DFT results

Task: estimate the HSE06 result for free-standing 1T-ZrS₂ monolayer with Fe at the Zr site (remark: the defect holds the carrier little better than the perfect sheet does; such values missed their lab check).
Answer: (2+/+) level relative to the valence band maximum -0.25 eV, (2+/+) level's depth below the conduction band minimum 2.30 eV and charge-state transition energy E(+2/+1) on the absolute vacuum scale -7.36 eV

Q: What does HSE06 give for a N substitutional on O paired with a N substitutional on O (NO–NO) in orthorhombic HfO₂ (Pca2₁) (charge -1, spin 1/2, on the O site with 3 Hf at a mean 2.10 Å and the O site with 4 Hf at a mean 2.18 Å, about C1 symmetry, nucleus: N with 4 Hf at 2.08 to 2.17 Å, part of the defect, 2.77 Å from the atom with the most spin) (remark: this charge is never the stable one; the electron may be partly the host's own)?
A: The smallest-magnitude principal value of the ¹⁴N hyperfine tensor is 5.21 MHz, the intermediate-magnitude principal value of the ¹⁴N hyperfine tensor is 5.23 MHz, the largest-magnitude principal value of the ¹⁴N hyperfine tensor is 15.5 MHz and the core-polarization contribution to the ¹⁴N isotropic hyperfine coupling constant is -3.22 MHz.

Task: estimate the r2SCAN ΔSCF on r2SCAN+rVV10 geometries result for a surface N atom (bonded to 2 H and Si, and to Al of the adsorbate; donating an H bond to N; 0.1 Å below the adsorbate-free surface's top heavy atom) beside intact adsorbed AlMe3 on (NH₂ + H)/Si(100)-(2×1) (one pair per dimer, all NH₂ on one side of the row) (areal coverage of 0.85 per square nanometer) (remark: its lab check passed, but had no case like this).
Answer: N 1s core ionization energy (relative to the vacuum level of the surface with no adsorbate, calibrated using one experimental peak) 403.18 eV

Task: estimate the HSE06//r2SCAN+rVV10 result for the reaction O(surface) + F2(g) → 2 F(surface) + 1/2 O2(g) on initially bare (11̄02) surface of α-Al₂O₃ after O → 2 F exchange at 1.6 O sites per nm² (1.22 nm² surface cell) (remark: not checked against measurements; a rebuilt layer, which a real surface needn't reach).
Answer: mean reaction energy between zero coverage and this coverage -5.20 eV

Q: What does rev-vdW-DF2 give for an ordered monolayer of the thiol C11H24OS (R-SH → RS* + H*, R = 11-hydroxyundecyl, H* on a surface anion) on uncoated rutile-phase SnO₂(110) (molecules packed at 2.33 per nm², 1 to a cell) (remark: not checked against measurements; sensitive to the slab's thickness)?
A: The energy of reaction per attached molecule starting from the unfunctionalised substrate and the gas (negative if downhill) is -2.83 eV and the monolayer formation energy per unit area from the uncoated surface and the gas (negative if favourable) is -6.6 eV/nm².

Q: What does r2SCAN give for the H-O pair (interstitial H and interstitial O) in RuAl (Pm-3m) (CsCl type structure, 108-site supercell, 2.30 Å apart, sharing 1 host neighbour, H beside 2 Ru and 2 Al, O beside 2 Al and 2 Ru)?
A: The relaxation volume change ΔV_rel on pairing is 0.0 Å^3, the maximum host-atom displacement is 0.35 Å, the H Bader charge is -0.47 e, the minimum H-Ru distance is 1.66 Å, the O Bader charge is -1.41 e and the minimum O-Al distance is 1.82 Å.

Q: What does DD-r2SCAN give for Be on Si's site next to Ti on Si's site in 4H-SiC (P63mc) (on the hexagonal site of Si and the quasi-cubic site of Si, net spin 2 μB at charge 0 and 1 μB at charge -1) (remark: the spin is unsure)?
A: The configuration-coordinate difference ΔQ between the q = 0 and q = -1 equilibrium geometries is 1.01 amu^½ Å and the ΔR_max between charge states 0 and -1 is 0.21 Å.

Task: estimate the PBEsol result for a Pb substitutional on In (PbIn) in InAs (charge state +1).
Answer: distance between Pb and its 4 nearest As neighbours 2.72 Å

Q: What does PBEsol ΔSCF on r2SCAN geometries give for an N atom (bonded to 6 Ti at 2.11 to 2.13 Å; 4.2 Å into the electrode from the electrode's outer plane) in a stack of metal-insulator-metal stack (amorphous Ta₂O₅, TiN(001) electrodes) (remark: atoms' shifts narrowly missed their lab check; one small model of the interface)?
A: The N 1s core-electron binding energy (CEBE) from the Fermi level, with one-line calibration to experiment is 397.37 eV, the N 1s core-level shift relative to the mean binding energy inside the electrode is -0.02 eV, the initial-state contribution to the N 1s core-level shift relative to the mean line inside the electrode is -0.02 eV and the N 1s final-state shift (screening part only) relative to the electrode-interior mean is 0.00 eV.

Q: What does r2SCAN+rVV10 give for a surface Ir atom (bonded to 9 Ir, and to Cl of the adsorbate; 1.2 Å below the adsorbate-free surface's top heavy atom) beside intact adsorbed MoOCl4 on Ir(111)-(2×2) with 0.25 ML of O in fcc sites (areal coverage of 0.98 per square nanometer) (remark: at best metastable, as a reacted form is lower)?
A: The shortest Ir–Ir bond length is 2.68 Å, the longest Ir-Ir bond distance is 2.76 Å and the iridium–chlorine bond distance to the adsorbate is 2.43 Å.

Q: What does HSE06 ΔSCF on r2SCAN geometries give for an O atom (neighbours Zn at 2.12 Å (which has 5 O), In at 2.13 Å (5 O), In at 2.14 Å (5 O), In at 2.21 Å (5 O); 2.67 Å from the defect) at interstitial H (charge -1; as H on metal; nearest metals In at 1.9 Å, In at 1.9 Å, In at 3.2 Å, In at 3.2 Å and In at 3.5 Å) in amorphous InZnO_x (In/Zn = 5/1) (remark: not checked against measurements; a learned potential made the glass; usually not the lowest form at this charge; includes a lasting rearrangement of the glass; without the cell's charged background, about 0.2 eV higher per unit of positive charge)?
A: The O 1s core-level shift (CLS) from the mean O binding energy in the pristine film is -0.04 eV.

Task: estimate the PBE0-D3(BJ)//ωB97X-D3(BJ) result for the pre-reaction complex of the gas-phase protolysis Ta(OH)Br₄ + H₂O → Ta(OH)₂Br₃ + HBr (spin multiplicity 1) (remark: not checked against measurements).
Answer: enthalpy change from the free reactants at 298 K -71.0 kJ/mol

Q: What does LDA give for Hf-doped SrZrO₃ perovskite (2 Hf replacing Zr per 8 f.u.) (one quasirandom cell at its zero-stress lattice parameters, P21/m space group, pseudocubic axes ordered a ≤ b ≤ c) (remark: not checked against measurements)?
A: The cell parameter a is 4.042 Å, the b-axis length is 4.055 Å, the unit cell parameter c is 4.055 Å, the volume per formula unit is 66.45 Å^3, the mean bridging-anion bond angle between neighbouring octahedra is 154.5 ° and the max(abs(α − 90°), abs(β − 90°), abs(γ − 90°)) is 0.6 °.

Task: estimate the DD-RSH-CAM result for Cd on Li's site in ferroelectric LiNbO3 (R3c) (remark: this method missed its lab check).
Answer: (+/0) level relative to the valence band maximum 5.34 eV and (+/0) level's depth below the conduction band minimum 0.85 eV

Q: What does PBEsol on HSE06 geometries give for a S substitutional on N paired with an Al monovacancy (SN–VAl) in AlN (charge 0, spin 1, about Cs symmetry, nucleus: Al with 4 N at 1.87 to 1.89 Å, 1.88 Å from the atom with the most spin, mean of 2 alike)?
A: The quadrupole coupling constant CQ(²⁷Al) is 3.14 MHz and the Voronoi atomic spin population ρ is 0.002 electrons.

Q: What does r2SCAN molecular dynamics give for the O PKA in InGaZnO₄ (layered, Ga/Zn-ordered structure, axes b < a < c, bonded to 3 In and 1 Zn, 182-atom cell at 0 K, kicked about 3° off [001], 60° from pointing at a bonded neighbour, on a line that passes 1.7 Å from the Zn atom 4.1 Å ahead, one trajectory after a recoil of 14.3 eV) (remark: may be off, as a trajectory didn't conserve energy well)?
A: The primary knock-on atom (PKA) kinetic energy Ek at a simulation time of 314.17 fs is 0.01 eV and the primary knock-on atom (PKA) kinetic energy Ek at a simulation time of 467.92 fs is 0.01 eV.

Task: estimate the r2SCAN ΔSCF on r2SCAN+rVV10 geometries result for a Cl atom (in Cl4W; bonded to W, and to Mo of the surface) of reacted WCl5 (split into Cl4W (on Mo and O) and Cl (on Mo)) on Mo(110), with half a layer of O in threefold hollows (2×1) (coverage 0.89 per nm²) (remark: its lab check passed, but had no case like this; other products may be lower).
Answer: EB(Cl 2p3/2) (EF = 0, calibrated to one experimental line) 198.83 eV

Q: What does r2SCAN+rVV10//rev-vdW-DF2 give for atomic Cl adsorbed on Si-terminated NiSi₂(111) precovered with 9.5 Cl per nm² (surface cell area 1.15 nm²) (remark: the same calculation in rev-vdW-DF2 missed its lab check on clean surfaces; the surface itself rearranges)?
A: The E_ads (negative if bound) is -2.45 eV and the change in adsorption energy relative to the clean surface (positive = weaker binding) is 1.22 eV.

Task: estimate the r2SCAN result for a freestanding (101̄0) thin film (t = 0.43 nm) of trigonal Cu₂Al₃ (P3̄m1) (4 atomic planes thick, aluminum outermost on each side) (remark: not checked against measurements).
Answer: E − E_bulk per atom (0 K, μ of excess atoms set to that of metallic Al) 0.578 eV per atom and excess energy per unit nominal surface area at 0 K with metallic aluminum as the reference for surplus atoms 1.36 J m⁻²

Task: estimate the r2SCAN+rVV10 result for the band of the skeletal bend at Ni bonded to three C and three Rh (mixed with the skeletal bend at C bonded to Ni and O; Rh-C stretch of C bonded to Ni, O and Rh; one mode per cell) at the reacting site after the step Ni(CO)4 → Ni(CO)3* + CO* on bare (111)-oriented Rh (cell area 1.0 nm²) (remark: such values missed their lab check in r2SCAN+rVV10; the product may have lower forms).
Answer: harmonic frequency ω 487 cm-1

Q: What does RPBE on r2SCAN geometries give for V dissolved in hexagonal NbSi₂ (P6₂22) (chemical potentials bounded by the elemental phases or spontaneous vacancy formation, competing compounds not considered) (remark: not checked against measurements)?
A: The activation energy for interstitial diffusion at equilibrium under Nb-rich conditions, referenced to the most stable site is 3.84 eV and the activation energy for interstitial diffusion at equilibrium under Si-rich conditions, referenced to the most stable site is 5.42 eV.

Q: What does HSE06-D3(BJ)//r2SCAN+rVV10 give for the reaction SiCl4 → SiCl3* + Cl* (dissociative adsorption) on adsorbate-free anatase TiO₂(101) (1.16 nm² supercell) (remark: not checked against measurements)?
A: The ΔE_ads of the pre-reaction complex (negative when bound) is -0.83 eV and the energy change on forming the product from the separated reactants is -1.78 eV.

Task: estimate the r2SCAN ΔSCF result for a Sr substitutional on Hf paired with an Y substitutional on Zr (SrHf–YZr) in HfZrO₄ (Pc) (polar orthorhombic phase, Hf and Zr in alternate (001) planes, charge -1, atom: Y with 8 O at 2.11 to 3.06 Å, part of the defect) (remark: such values missed their lab check, which had only other elements).
Answer: Y 3d core-level shift with respect to Y_Hf in the -1 charge state 0.14 eV, initial-state contribution to the Y 3d core-level shift relative to substitutional Y on the Hf site in charge state -1 0.16 eV and core-hole screening contribution to the Y 3d binding-energy shift with respect to substitutional Y_Hf with charge -1 -0.02 eV

Q: What does r2SCAN+rVV10 give for α-cristobalite SiO₂(101) with 4.9 F per nm² and adsorbed H₂O₂ (molecularly adsorbed at 0.61 per nm²) (remark: not checked against measurements)?
A: The adsorption energy E_ads (negative = exothermic) is -0.42 eV.